Simulation summary

hydroxylated monoclinic HfO2(-111), with 2.3 terminal OH and 2.3 bridging OH per nm², Zn atom (in HOZn; bonded to O, and to 2 O of the surface) of the adsorbed product of the step O-ZnEt* + H2O → O-Zn(OH)* + C2H6 (earlier: ZnEt2 binds at O-H and loses Et as C2H6), coverage 0.76 per nm²
functional: r2SCAN+rVV10
remark: the product may have lower forms
bond distance R(Zn–O): 1.91 angstrom
min. Zn-O bond length (to surface): 1.86 angstrom
d_max(Zn–O_surf): 1.90 angstrom
vertical distance above the highest heavy atom of the adsorbate-free surface: 0.4 angstrom